* neutral Cs atom interacting with a second neutral Cs atom in vacuum, lowest electronic state found: scalar-relativistic r²SCAN energy gap between the two lowest electronic configurations found at 0.35 Å 0.03 eV, energy gap between the two lowest electronic configurations found at 0.5 Å 0.93 eV, energy gap between the two lowest electronic configurations found at 0.6 Å 0.15 eV, energy gap between the two lowest electronic configurations found at 0.8 Å 0.79 eV, energy gap between the two lowest electronic configurations found at 0.9 Å 0.35 eV, energy gap between the two lowest electronic configurations found at 1 Å 0.68 eV
* dissociative electron attachment to gas-phase InCl₂(NH₂) yielding InCl(NH₂)⁻ + Cl: ωB97M-V//ωB97X-D3(BJ) (remark: not checked against measurements) 0 K thermochemical threshold energy 1.31 eV
* amorphous Al2O3 with 7.2 OH per nm², carrying the product of MoF6 → MoF5* + F* (with one of the surface's O pulled off it and onto the Mo in the product's settled form, so that the unit has no bond to the surface), reaction MoOF5* + H2 → MoHF5(OH)*, 1.11 nm² cell: r²SCAN+rVV10 (remark: one patch of a glass that a learned potential made; the precursor's own reaction is doubtful; the slab has a lower form) length of the H-O bond created by the reaction, measured in the product 0.96 Å, length of the Mo-H bond created by the reaction, measured in the product 1.65 Å
* amorphous InGaZnO4 of low density (4.75 g/cm³), Zn atom (bonded to 4 O at 1.95 to 2.07 Å), defect-free, quenched sample 3: LAK on r²SCAN geometries (remark: such values missed their lab check; a learned potential made the glass) ⁶⁷Zn NQCC (C_Q) 19.0 MHz
* Ir-substituting Al at the [001] symmetric tilt Σ5 (310) grain boundary in CsCl-type IrAl, one antisite atom per 0.85 nm²: DFT (PBEsol) (remark: not checked against measurements) Rice-Wang Δ(2γ_int) per antisite atom, negative if embrittling, with the antisite atom at its most stable site on either fracture surface -1.46 eV
* a-In–Ga–Zn–O with cation ratio In:Ga:Zn = 4:2:3, nearest metal to an H on metal at an O vacancy holding one H (charge -1; with two electrons trapped on metals): LAK on r²SCAN geometries (remark: such values missed their lab check; a learned potential made the glass; most sites may ionize in a larger cell; most sites are probably less stable than at charge +1) site-averaged magnitude of the ⁶⁷Zn NMR quadrupolar coupling C_Q (5 such Zn sites) 20.8 MHz, min abs(C_Q) of ⁶⁷Zn over 5 sites where the atom is Zn 15.1 MHz, upper end of the range of ⁶⁷Zn C_Q magnitudes across 5 sites occupied by zinc 26.3 MHz, ⁶⁷Zn NQCC (C_Q) magnitude scatter (1σ, N = 5 Zn sites) 4.8 MHz
* TiO₂:Al (rutile, 2 Al_Ti + 1 V_O in 8 f.u.), lowest arrangement found, (101) film at +2% biaxial strain, space group P1: r²SCAN+rVV10 (remark: not checked against measurements) average Al bond length 1.886 Å, length of the shortest bond to any aluminum atom 1.780 Å, effective coordination number (ECoN) of Al 5.4, maximum Al displacement from the ideal position 0.28 Å, average Ti bond length 1.932 Å, length of the shortest bond to any titanium atom 1.750 Å
* non-crystalline In-Ga oxide of metal composition In:Ga = 1:2, In atom (bonded to 6 O; 3.97 Å from the defect) at an O vacancy holding one H (charge +1; as H on metal; the missing O was bonded to 1 In and 3 Ga; nearest metals Ga at 2.1 Å, Ga at 2.1 Å, In at 2.2 Å, Ga at 2.4 Å and Ga at 3.2 Å): LAK on r²SCAN geometries (remark: such values missed their lab check, which had only other elements; a learned potential made the glass) quadrupole coupling constant C_Q of ¹¹⁵In 195 MHz
* gaseous InH2(NHtBu): PBE0-D3(BJ) magnitude of the dipole moment 0.54 D, HOMO energy level -6.38 eV, calculated frontier orbital energy gap 5.25 eV, E_ZPE 392.8 kJ/mol, standard absolute molar entropy, 298 K 394 J/(mol K), harmonic frequency of the mode with the highest IR intensity 1833 1/cm
* amorphous SiO₂ surface bearing 4.1 OH groups per nm², reaction O-H* + HfCl4 → O-HfCl3* + HCl at a full inhibitor layer of trimethoxy(propyl)silane (bound by Si(nPr)(OMe)3 + H* → SiC5H13O2* + CH4O; 2.8 per nm²), 1.45 nm² cell, gas at 10 Pa: transition-state theory on optB88-vdW//r²SCAN+rVV10 (remark: not checked against measurements; an unconfirmed saddle; one patch of a glass that a learned potential made; the slab has a lower form; with estimated vibrations) Arrhenius activation energy for reaction from the adsorbed state (250 °C) 1.19 eV, log10 of the forward rate constant from the adsorbed state (s⁻¹) at 250 °C 1.7, log10 of the rate constant of the reverse reaction in s⁻¹ at 250 °C 9.7, log10 of the reaction probability at 250 °C -7.7
* carbon-doped oxide (SiCOH) with one CH3 per Si (amorphous Si₂₂C₂₂O₃₃H₆₆ model), reaction Si-O + HF → Si-F + H-O of one molecule with one Si-O bond, lowest found in a search over such bonds: rev-vdW-DF2 on r²SCAN+rVV10 geometries (remark: barely checked against measurements; the glass is a bond-switching model; probably about 0.2 eV too low, to judge by coupled cluster on molecules; a higher saddle may lie on the way) transition-state energy relative to the gas-phase molecule and pristine glass 0.55 eV
* SiH2(NMe2)2 adsorbed on bare W(110), coverage 0.88 per nm², intact: vdW-DF2 minimum Si-W distance between adsorbate Si and surface W 2.62 Å